## Ti2Si2O7 in C2/m, (110) slab, against: water
band alignment (HSE06, as a correction to r2SCAN) results
HSE06 driving force for photocatalytic H₂ evolution at pH 7: 1.39 eV
HSE06 driving force for water oxidation at pH 7: 0.57 eV
limiting driving force for water splitting at pH 7 (HSE06): 0.57 eV